[DFT (PBEsol)] ScGaNb2O8 in P-1: calculated band gap = 3.28 eV
[DFT (PBEsol)] rhombohedral Al₂As₂Sr in R-3m: calculated band gap = 0.00 eV
[optB86b-vdW] tetragonal HgNi₂Ta in P4/mmm: calculated band gap = 0.00 eV
[TPSSh] 2H-BaNiO₃: calculated band gap = 2.57 eV
[WC] CrB-type SiY: calculated band gap = 0.00 eV; vs experiment: band gap 0 eV (metallic, no gap)
[HSE06 hybrid DFT] hexagonal AsCuSr in P6₃/mmc: calculated band gap = 0.55 eV
[GW (G0W0@r²SCAN)] Tl2TaSBr5 in I4mm: calculated band gap = 3.34 eV
[HSE06 hybrid DFT] PbSnTe2 in P-1, C2/m order: calculated band gap = 0.63 eV
[r²SCANh] rhombohedral ordered ZnS₀.₆Se₀.₄ in R3m, uniaxial strain ε = -0.75% along [0001]: calculated band gap = 2.70 eV
[HSE06 hybrid DFT] rhombohedral CGe₅Si₄SnTa in R3: calculated band gap = 0.00 eV
[HSE06 hybrid DFT] trigonal La₂LuO₉Y₃ in P3m1: calculated band gap = 5.56 eV
[HSEsol] orthorhombic Cs₃O₄Re in Imm2: calculated band gap = 2.87 eV
[HSE06 hybrid DFT] LaCoO3 in Imma (remark: doubtful): calculated band gap = 2.61 eV; vs experiment: LaCoO3 (R-3c): band gap 0.3 eV
[HISS] monoclinic IrNiPtSi₃ in Pm: calculated band gap = 0.00 eV
[DFT (PBEsol)] rhombohedral AlPdSn in R3m: calculated band gap = 0.00 eV
[HSE06 hybrid DFT] trigonal F₆IrNa₂ in P-31m, -0.5% biaxial strain parallel to (0001): calculated band gap = 2.07 eV